Calculated properties

formula, case, theory, remark, result
otherwise H-covered Si(001)-(2×1) with an in-plane strain of −1.5%, "reaction Cl* + H* → HCl(g) (recombinative desorption; both atoms leave one Si atom) with both atoms from the first of two neighbouring top atoms that aren't dimerised (SiH-Cl and SiH-H), 2.29 nm² surface cell", r²SCAN+rVV10, not checked against measurements, "reaction energy to the separated products 2.42 eV; reaction energy, final state = products on the surface before desorption 2.13 eV; E_des (product) 0.29 eV"
wurtzite AlN doped with 33.3% La on the cation sites, "(0001) film, -2% epitaxial strain, one Al₃₂La₁₆N₄₈ SQS supercell", GGA-PBEsol, the same calculation in r2SCAN+rVV10 missed its lab check, electromechanical coupling factor kt² 1.9 %
amorphous In-Ga-Zn oxide (In:Ga:Zn = 2:2:1), "O atom (bonded to 2 In, 1 Ga and 1 Zn; to 1 In, 1 Ga and 1 Zn without the defect; 3.30 Å from the defect) at interstitial H (charge -1; as H on metal; nearest metals Zn at 1.6 Å, In at 2.1 Å, Ga at 2.7 Å, In at 2.8 Å and In at 3.3 Å)", r²SCAN, such values missed their lab check; a learned potential made the glass; usually not the lowest form at this charge; includes a lasting rearrangement of the glass, C_Q (e²qQ/h) of ¹⁷O 0.84 MHz; EFG asymmetry parameter η 0.76
amorphous Al₂O₃ surface at a coverage of 7.2 OH per nm², "intact adsorbed SiH2Cl2, coverage 0.90 × 10¹⁴ cm⁻²", r²SCAN on r²SCAN+rVV10 geometries, "one small patch, and a learned potential made the glass; the surface is metastable, as it has a lower form; a bond of the surface opens", adsorbate-induced vacuum level shift relative to the adsorbate-free surface 0.45 eV